Calculated properties

| formula | system | method | remark | ionic polarization calculated from formal charges [μC/cm2] |
|---|---|---|---|---|
| rutile TiO2 with 1 Al for Ti and 1 interstitial H in 8 formula units | lowest arrangement found, (110) film clamped to the lattice of RuO2, space group P1, the ideal rutile cell's axes a ≤ b | DFT-PBEsol | not checked against measurements; the cell is polar, so this may be a frozen ferroelectric's response; undoped rutile TiO2 comes out much too soft; includes local shifts around the defects | 25.7 |
| perovskite SrTiO3 with 1 La for Sr and 1 Al for Ti in 4 formula units | lowest arrangement found, (110) film at -2% biaxial strain, space group Pm, pseudocubic axes a ≤ b | DFT (LDA) | not checked against measurements; for one orientation of the dopants; the cell is polar, so this may be a frozen ferroelectric's response; omits the quantum motion that keeps real SrTiO3 non-polar; includes local shifts around the defects | 1.5 |
| TiO2 in the rutile structure with Al on 2 of the Ti sites and 1 O site left vacant in 16 formula units | lowest arrangement found, (100) film at +2% biaxial strain, space group P1, the ideal rutile cell's axes | DFT-PBEsol | not checked against measurements; the rutile cell can't hold a distortion that may lower it; the cell is polar, so this may be a frozen ferroelectric's response; undoped rutile TiO2 comes out much too soft; includes local shifts around the defects | 16.6 |
| Sr4Ti3O10 (Ruddlesden-Popper) | (001) film at +3% biaxial strain, space group Aea2, the ideal Ruddlesden-Popper cell's axes a ≤ b | DFT-PBEsol | not checked against measurements; the Ruddlesden-Popper cell can't hold tilts that may lower it; the cell is polar, so this may be a frozen ferroelectric's response | 24.8 |